ferroelectric LiNbO3 (R3c) | DFT-PBEsol | energy relative to the R-3c structure: -26.85 meV/atom
In2 O3 (R3m, #160) | DFT-PBE | energy relative to the R-3c structure: 63.91 meV/atom
post-perovskite Ga2O3 | MACE-MPA-0 (machine-learned potential) | energy relative to the R-3c structure: 238.0 meV/atom
Ga1 La1 O3 (I4/mcm, #140) | DFT-PBE (remark: doubtful: it includes the strain energy of another functional's geometry) | energy relative to the R-3c structure: 8.17 meV/atom
orthorhombic LaInO3 (Pnma) | optB88-vdW (remark: doubtful: it includes the strain energy of another functional's geometry) | energy relative to the R-3c structure: -48.52 meV/atom
YAlO3 (Pnma) | DFT-PBE | energy relative to the R-3c structure: -28.99 meV/atom
cubic LaAlO3 | PBEsol+D3 (remark: doubtful: it includes the strain energy of another functional's geometry) | energy relative to the R-3c structure: 0.17 meV/atom
Cu1 La1 O3 (Pm-3m, #221), input structure in space group P4/mmm | SevenNet-l3i5 (machine-learned potential) | energy relative to the R-3c structure: 29.30 meV/atom